First-principles data

| compound | space group | theory | vibrational free energy F_vib at T = 50 K [meV per atom] | vibrational free energy F_vib at T = 100 K [meV per atom] | vibrational free energy F_vib at T = 200 K [meV per atom] | vibrational free energy F_vib at T = 298 K [meV per atom] | vibrational free energy F_vib at T = 600 K [meV per atom] | vibrational free energy F_vib at T = 1000 K [meV per atom] |
|---|---|---|---|---|---|---|---|---|
| Cu3V2Sb4 | P63/mmc | DFT-r2SCAN | 26 | 21 | -2 | -36 | -184 | -440 |
| MnNi3Mg3O8 | R-3m | r2SCAN+U | 71 | 70 | 65 | 52 | -21 | -174 |